crystal  symmetry  method  magnetic moment [μB/atom]
lithium hydroxide  #40  r2SCAN+rVV10  0.00